## zinc–lutetium neutral-atom pair in isolation, lowest electronic state found
scalar-relativistic r²SCAN results
excitation energy from the lowest to the next electron configuration found at 1.5 Å: 0.63 eV
excitation energy from the lowest to the next electron configuration found at 1.6 Å: 0.79 eV
excitation energy from the lowest to the next electron configuration found at 1.8 Å: 0.68 eV
excitation energy from the lowest to the next electron configuration found at 2 Å: 0.24 eV
excitation energy from the lowest to the next electron configuration found at 2.2 Å: 0.11 eV
excitation energy from the lowest to the next electron configuration found at 2.4 Å: 0.41 eV

## the gas-phase dissociative electron attachment e⁻ + HfF2(NMe2)2 → HfF(NMe2)2 + F⁻
PBE0-D3(BJ)//ωB97X-D3(BJ) results
remark: not checked against measurements
thermochemical reaction threshold ΔE(0 K): 3.56 eV

## Si dangling bond with two N and one O back bonds near the Si(001)/Si4O5N2 interface, 4.1 Å into the amorphous Si4O5N2 from interface 1, total charge 0, reaction: Si-H → bare Si + H on a nearby anion
HISS results
remark: one path at one site in one model; an end point may not be fully relaxed; more than one step, with one saddle converged; not checked against measurements
reverse energy barrier: 1.59 eV

## amorphous InGaZnO4 generated with a cooling rate of 270 K/ps, O atom (bonded to 3 In and 1 Ga; 3.13 Å from the defect) at an O vacancy holding two H (charge 0; as two H on metals; the missing O was bonded to 2 In, 1 Ga and 1 Zn; nearest metals Ga at 1.8 Å, In at 2.2 Å, In at 2.3 Å, Zn at 2.3 Å and In at 3.6 Å)
DFT-r2SCAN results
remark: such values missed their lab check; a learned potential made the glass
¹⁷O C_Q: 1.97 MHz
asymmetry parameter η of the electric field gradient tensor: 0.61

## low quartz (SiO2), Na_i-B_Si, charge 0, C1 symmetry, local vibrational mode: the 3rd highest of 3, in a phonon gap
PBEsol at r²SCAN's lattice results
remark: its lab check passed, but had no case like this; may lie within the host's longitudinal optical band
harmonic frequency ω: 886 1/cm

## β-Si3N4 in P63/m, Mg on Si's site next to O on N's site, charge 0, spin 1/2, on the N site with 3 Si at a mean 1.74 Å, about C1 symmetry, nucleus: Si with 4 N at 1.72 to 1.74 Å, 1.74 Å from the atom with the most spin, the lower in isotropic coupling's size of 2 such
PBEsol on HSE06 geometries results
remark: the isotropic part lacks core polarization
isotropic hyperfine interaction with the ²⁹Si nucleus: 18.7 MHz
silicon-29 dipolar hyperfine coupling constant (A∥ − A_iso)/2: 0.41 MHz

## a Si dangling bond (backed by three O) near the interface of SiO2 on the polar faces of 4H-SiC, 4.6 Å into the amorphous SiO2 from interface 1, the Si face, (0001), of 4H-SiC against SiO2, total charge 0, reaction: Si-H + NH3 → Si-NH2 + H2
RPBE results
remark: one path at one site in one model; an end point may not be fully relaxed; the path dips below its start; not checked against measurements
initial-state energy relative to the isolated neutral passivated site and gas-phase NH3: 0.63 eV

## gas-phase reaction MoCl4(NH2) → MoCl3(NH2) + Cl
a collision-limit estimate on PBE0-D3(BJ) results
remark: not checked against measurements
log₁₀ of the upper-bound high-pressure-limit rate coefficient in s⁻¹ at 200 °C: -9.2
log₁₀ of the upper-bound high-pressure-limit rate coefficient in s⁻¹ at 300 °C: -4.5
log₁₀ of the upper-bound high-pressure-limit rate coefficient in s⁻¹ at 400 °C: -1.2

## H_i in a-In-Zn-O (In:Zn = 5:1), 174-atom sample no. 4
DFT-r2SCAN results
remark: a learned potential made the glass; not checked against measurements; the RPA puts such levels lower in energy; the trap may ionise in a larger cell
E_CBM − ε(+1/-1), each charge state in its own ground-state site: -0.91 eV

## otherwise hydrogen-covered silicon (001)-(2×1) surface, reaction SbH3(g) → SbH2* + H* (dissociative adsorption) at the two atoms of one dimer (bare Ge and bare Ge), 2.36 nm² cell
transition-state theory on HSE06-D3(BJ)//r²SCAN+rVV10 with a CCSD(T) cluster correction results
remark: r2SCAN+rVV10 missed its lab check on barriers
log10 k (s⁻¹) for barrier crossing from the adsorbed state, 800 °C: 9.3
log10 k (s⁻¹) for barrier crossing from the adsorbed state, 1000 °C: 9.7

## the aqueous cleavage of the Si-N bond of SiH-NH at a corner of the cage Si4(NH)6, whose other corners bear H (a cluster model of silicon nitride) by H3PO4, 3 further explicit waters, etchant at 1 mol/L, direct path with no adduct
PBE0-D3(BJ)/SMD//B3LYP-D4 results
remark: this method missed its lab check; ωB97M-V's Si-N barriers are far below those from measured etch rates
Δ‡G at 25 °C (greatest increase from the reactants or any preceding local minimum): 14.2 kJ mol⁻¹
log10 of the pseudo-first-order Eyring rate constant per bond in s⁻¹ at 25 °C and 1 mol/L etchant: 10.3

## wurtzite AlN doped with 8.33% Y on the cation sites, (0001) film at -3% biaxial strain, one quasi-random Al44Y4N48 cell
r²SCAN+rVV10 results
remark: not checked against measurements
longitudinal sound velocity v33^D: 10.64 km/s

## P substituting for Ti at the (131) twin boundary in C54 TiSi2, substituting for Ti 0.4 Å from the boundary plane, one solute atom per 0.73 nm², with a the shortest axis and c the longest
DFT-r2SCAN results
remark: not checked against measurements
E_seg relative to a substitutional site in bulk TiSi2 (negative if bound): -0.10 eV

## the aqueous cleavage of the Si-Ge bond of SiF3-GeH3 (a cluster model of SiGe) by HF, 3 further explicit waters, etchant at 1 mol/L, associative path
PBE0-D3(BJ)/SMD//B3LYP-D4 results
remark: this method missed its lab check
ΔG(separated reactants → reactant complex) at 25 °C: 35.2 kJ mol⁻¹
ΔG(separated reactants → TS1) for Si-F formation with 2 H transfers at 25 °C: 38.2 kJ mol⁻¹
G(first intermediate, adduct) − G(separated reactants) at 25 °C: 9.7 kJ mol⁻¹
relative free energy of TS2 at 25 °C (Si-Ge cleavage, separated reactants taken as zero): 92.6 kJ mol⁻¹
ΔG(IM2) relative to isolated reactants (bond cleaved, new group on central atom, T = 25 °C): 75.4 kJ mol⁻¹
ΔG‡(TS3) relative to separated reactants (Si–O formation + 2 H transfers, 25 °C): 78.5 kJ mol⁻¹

## PtSi in Pnma, orthorhombic, isolated [001] nanowire with a diameter of 0.76 nm, made, 18 atoms per repeat, as Pt9Si9, 300 K, current along the wire
PBEsol + non-self-consistent spin-orbit coupling on rescaled r²SCAN geometries results
remark: not checked against measurements; partly reconstructed from the ideal cut
G_ball: 1.43 G₀
ballistic Landauer conductance per cross-sectional area G/A: 0.244 ×10¹⁵ S/m²
ballistic conductance per area normalized to the bulk value: 0.627
conductivity relative to bulk at the same constant relaxation time: 0.313

## an isolated pair of neutral Ne and Fe atoms, lowest electronic state found, relative to the separate atoms
scalar-relativistic MP2 results
remark: not checked against measurements
pair interaction energy at an interatomic distance of 2.8 Å: 0.129 eV

## non-crystalline In–Ga–Zn oxide with [In]:[Ga]:[Zn] = 10:1:1, In atom (bonded to 5 O; 3.65 Å from the defect) at an O vacancy holding one H (charge +1; as H on metal; the missing O was bonded to 3 In; nearest metals In at 2.0 Å, In at 2.3 Å, In at 2.4 Å, In at 3.1 Å and In at 3.6 Å)
DFT-r2SCAN results
remark: such values missed their lab check, which had only other elements; a learned potential made the glass
¹¹⁵In quadrupolar coupling constant C_Q: -129 MHz
asymmetry parameter η of the electric field gradient tensor: 0.19

## Si, Re_i, charge -1, spin 1, about Td symmetry, nucleus: Si with 4 Si at 2.36 Å, 6.08 Å from the atom with the most spin, mean of 24 alike
DFT-HSE06 results
remark: sensitive to the k-mesh; the isotropic part lacks core polarization
isotropic hyperfine interaction with the ²⁹Si nucleus: -4.26 MHz
silicon-29 dipolar hyperfine coupling constant (A∥ − A_iso)/2: -0.28 MHz

## Ca_Hf–V_O pair at the 180° domain wall lying in the (010) plane of the polar o-phase (Pca2₁) of Hf0.5Zr0.5O2, with the tetragonal pattern reversed and the polar layers in register, which is locally Pbca, cations ordered in planes that alternate along c, charge 0, defect at (0, 0, 0) and (0.25, -0.25, 0.25) of the non-polar parent's cell, 3-fold O site, one defect per 53 Å² of wall
r²SCAN+rVV10 results
remark: not checked against measurements
defect-to-DW binding energy (positive means attraction): 0.083 eV
absolute difference in defect energy between the two domains: 0.000 eV

## Al(CH2CHCH2)I2(ads) on CoAl(110) with Al/Co termination
optB88-vdW//rev-vdW-DF2 results
remark: the same calculation in rev-vdW-DF2 missed its lab check; an adsorbate has partly split; close to its periodic image, so may depend on the cell's size; some starts fell apart, so it may be short-lived
chemisorption or physisorption energy (negative if bound): -3.29 eV
formation energy ΔEf with respect to solid aluminum and gaseous CH4, HI and H2: -2.09 eV

## non-crystalline In–Ga–Zn oxide with [In]:[Ga]:[Zn] = 2:3:1, O atom (neighbours Ga at 1.80 Å (which has 4 O), Ga at 1.98 Å (5 O), In at 2.16 Å (4 O); 3.56 Å from the defect) at an O vacancy (charge +1; the missing O was bonded to 1 In, 1 Ga and 1 Zn; nearest metals Ga at 1.7 Å, Zn at 2.0 Å, In at 2.1 Å, In at 3.2 Å and Zn at 3.5 Å)
HSE06 on r²SCAN geometries results
remark: not checked against measurements; a learned potential made the glass; this form is never the stable one in HSE06
isotropic ¹⁷O hyperfine constant a_iso: -32.7 MHz
smallest-magnitude ¹⁷O A-tensor principal component: -23.1 MHz
principal ¹⁷O hyperfine coupling constant of intermediate magnitude: -23.2 MHz
principal ¹⁷O HFCC (largest in magnitude): -51.9 MHz

## N/Cu(110) with 11.2 N atoms nm⁻² adsorbed on the originally clean surface, reaction 1/2 N2(g) → N(surface), 0.72 nm² cell
RPBE//r²SCAN+rVV10 results
remark: r2SCAN+rVV10 missed its lab check; a rebuilt layer, which a real surface needn't reach
integral reaction energy at this coverage, averaged from zero coverage: 1.27 eV
coverage-averaged reaction energy, 8.4 nm⁻² → this coverage: 1.83 eV

## SiO2 layer on the (110) surface of silicon, Si atom (bonded to 3 Si at 2.36 to 2.51 Å; 2.1 Å from the defect's centre; 4.4 Å into the Si from the interface) at a Si vacancy (charge 0; 4.8 Å into the Si from the interface) in a stack
DFT-HSE06 results
remark: one small model of the interface
net charge on Si from ground-state IAO population analysis: 0.00 e

## a-HfO2 (6.7 OH/nm²), reaction C6H9* + H* → BuCCH at a full inhibitor layer of 1-hexyne (bound by BuCCH + OH* → C6H9* + H2O; 5.0 per nm²), 1.19 nm² cell
transition-state theory on optB88-vdW//r²SCAN+rVV10 results
remark: r2SCAN+rVV10 missed its lab check on layers' densities and losses; one patch of a glass that a learned potential made; the loss may only thin the layer; the reference surface relaxed to a lower form
log10 of the net rate per site in s⁻¹ at 150 °C, ignoring competing reactions: 7.6
log10 of the net rate per site in s⁻¹ at 250 °C, ignoring competing reactions: 8.7
log10 of the net rate per site in s⁻¹ at 350 °C, ignoring competing reactions: 9.5
log10 of the net rate per site in s⁻¹ at 450 °C, ignoring competing reactions: 10.1